First-principles data

According to DFT-r2SCAN, Ti4Nb9 (space group I4/m) has a volume of 17.7 Å³ per atom.
At the DFT-PBEsol level, orthorhombic PtBaKSb (space group Ama2, No. 40) shows a volume of 30.0 Å³ per atom.
At the DFT-r2SCAN level, orthorhombic RuAl₂Se₄ (space group Imma, No. 74) (spin polarisation off) shows a volume of 20.7 Å³ per atom.
According to r2SCAN+rVV10, PdClF (space group Pc) has a calculated band gap of 0.86 eV.
At the DFT-PBE level, orthorhombic Mn₅CrC₂ (space group Pmn2₁, No. 31) shows a magnetic moment of 0.00 μB per atom.
At the DFT-HSE06 level, rhombohedral ReNbLa₂N₆ (space group R3, No. 146) shows a calculated band gap of 1.80 eV.
At the r2SCAN+U level, hexagonal Mn₃Ni₂O₈ (space group P6₃mc, No. 186) shows a density of 5.18 g/cm³ and an energy above competing phases of 54 meV/atom.
According to r2SCAN+rVV10, SrZrSe3 (space group Pnma) has a density of 5.36 g/cm³, an energy above competing phases of 0 meV/atom and a cohesive energy of 5.10 eV/atom.